Computed values

VCoSi(100) slab (space group Pnma), 8.9 Å thick film; PET-MAD-S 1.6 (machine-learned potential); surface energy 3.49 J/m²
CrFeAs2 (space group Pmc21), (010) surface, 6.0 Å film; DFT-PBEsol; mean distance to the nearest neighbour 2.295 Å; distance between the film's outermost nuclei 4.620 Å; shortest distance between two atoms 2.245 Å
Pb₂NbTiO₆ (space group P4/mmm), Ta replacing Ti (Ta_Ti), 1-in-4 replacement; DFT (LDA); density of states within about 0.4 eV of the Fermi level 0.282 states/eV per atom
Ni₂Cu₂Al₃ (space group C2/m); DFT (LDA) (remark: doubtful: it includes the strain energy of another functional's geometry); energy of formation -0.35 eV per atom
hcp Ag(0001) slab (space group P6₃/mmc), 4.8 Å thick film; PW91 (remark: doubtful); density of states within about 0.2 eV of the Fermi level 0.288 states/eV per atom
SnPt₂S₃Se₃ (space group Cm); MACE-MPA-0+D3(BJ) (machine-learned potential); shear modulus (Hill average) 23.19 GPa; Young's modulus (Hill average) 60.48 GPa; Poisson's ratio (Hill average) 0.304
Mn3Ir (space group P63/mmc), (0001) surface, 8.0 Å film; DFT-PBE (remark: doubtful); work function 4.77 eV
modified-fluorite RuO₂(110) slab, 5.1 Å thick film; DFT-PBEsol; work function 4.86 eV [expt.: RuO2 (P42/mnm): work function = 4.95 eV (uniformly oxidised above 600 C)]